Task: estimate the r²SCAN+U+rVV10 result for the (001) surface of NaNi2CoO6 in P2/m (no spin).
Answer: surface energy 0.3 J/m²

Q: What does r²SCAN+rVV10 give for the (110) face of cubic thallium niobium sulfide (Tl₃NbS₄) in I4̄3m (remark: may be polar)?
A: The surface energy is 0.7 J/m².

Q: What does r2SCAN give for the (001) monoclinic Ag1 Ba3 F1 O6 Te1 surface in P2₁/m?
A: The surface energy is 0.4 J/m².

Q: What does r2SCAN give for the (001) surface of WPt3 in C2/m?
A: The surface energy is 2.4 J/m².

Q: What does r²SCAN+rVV10 give for the (112̄3) rhombohedral As3 Bi1 Ca4 Sr12 Te10 surface in R3m (remark: may be polar)?
A: The surface energy is 0.8 J/m².

Q: What does r2SCAN give for the (001) triclinic F27 H24 Mg8 N6 Ru1 Tl3 surface in P1 (remark: may be polar)?
A: The surface energy is 0.8 J/m².

Q: What does r2SCAN give for the (121) surface of LiBa2HgPSF2 in P2221?
A: The surface energy is 0.5 J/m².

Task: estimate the r2SCAN result for the (101) surface of MgGaAlSnN4 in P-421c.
Answer: surface energy 2.2 J/m²

Task: estimate the r2SCAN result for the (010) surface of Sc3Ti3N5 in Pmmm.
Answer: surface energy 1.4 J/m²

Task: estimate the r2SCAN result for the (001) tetragonal Cd1 Ga4 Ni3 Pb1 Rh2 surface in P4/nmm (no spin).
Answer: surface energy 0.4 J/m²

Q: What does r²SCAN+rVV10 give for the (001) face of monoclinic potassium scandium telluride (K₃Sc₄Te₈) in C2/m?
A: The surface energy is 0.2 J/m².

Q: What does r2SCAN give for the (021̄) triclinic Mn-Cd-In compound MnCd₅In surface in P1?
A: The surface energy is 0.5 J/m².